r²SCAN with HSE06 band edges gives a H interstitial defect (H_i) in Ba2VN3 (space group Cmce, orthorhombic) (defect formation energy minimized over growth conditions) a charge-state +1 formation energy (E_F at the VB maximum) of -0.75 eV and a charge-state -1 formation energy (E_F at the VB maximum) of 3.07 eV.
r²SCAN with HSE06 band edges gives As on the Se site (AsSe) in RuMo2Se4 (space group P-1, triclinic) (most favourable growth environment for this defect, position 2i, (x, y, z) = (0.12, 0.28, 0.88)) a charge-state 0 formation energy (E_F at the VB maximum) of 0.96 eV and a charge-state -1 formation energy (E_F at the VB maximum) of 1.12 eV.
r²SCAN+rVV10 with HSE06 band edges gives a Dy substitutional on Ge in beta-GeSe2 (space group P2_1/c) (Wyckoff site 4e at 0.17, 0.15, 0.28, growth conditions giving the lowest defect formation energy) a charge-state +1 formation energy (E_F at the VB maximum) of 1.23 eV, a charge-state 0 formation energy (E_F at the VB maximum) of 2.34 eV and a charge-state -1 formation energy (E_F at the VB maximum) of 3.03 eV.
r²SCAN with HSE06 band edges predicts that an O monovacancy (VO) in ordered inverse spinel zinc orthostannate (space group P4122, tetragonal) (Wyckoff position 8d at (0.01, 0.26, 0.76), chemical potential limit that minimizes the defect formation energy) (remark: further charges may be stable) has a charge-state +2 formation energy (E_F at the VB maximum) of -3.17 eV, a charge-state +1 formation energy (E_F at the VB maximum) of -0.91 eV and a charge-state 0 formation energy (E_F at the VB maximum) of 1.41 eV.
r²SCAN+rVV10 with HSE06 band edges gives N on the Te site (NTe) in sulvanite-type copper tantalum telluride (defect formation energy minimized over growth conditions) a charge-state 0 formation energy (E_F at the VB maximum) of 2.75 eV and a charge-state -1 formation energy (E_F at the VB maximum) of 2.94 eV.
r²SCAN+rVV10 with HSE06 band edges gives a C monovacancy (VC) in C18H18Br2N2 (space group P21/c, monoclinic) (4e site (0.19, 0.09, 0.39), in equilibrium with the decomposition products of the host) a charge-state +1 formation energy (E_F at the VB maximum) of 1.30 eV, a charge-state 0 formation energy (E_F at the VB maximum) of 0.97 eV, a charge-state -1 formation energy (E_F at the VB maximum) of 3.96 eV and a charge-state -2 formation energy (E_F at the VB maximum) of 7.73 eV.
r²SCAN with HSE06 band edges gives interstitial H in CaSc2TiO6 (space group R3) (in the growth that favours it most) a charge-state +1 formation energy (E_F at the VB maximum) of -2.15 eV, a charge-state 0 formation energy (E_F at the VB maximum) of 1.95 eV and a charge-state -1 formation energy (E_F at the VB maximum) of 6.18 eV.
r²SCAN with HSE06 band edges gives O vacancy in Ag2Mo2O7 (space group P-1) (site 2i at 0.17 0.05 0.67, in equilibrium with the phases into which the crystal would decompose) (remark: further charges may be stable) a charge-state +2 formation energy (E_F at the VB maximum) of -1.15 eV and a charge-state +1 formation energy (E_F at the VB maximum) of 0.68 eV.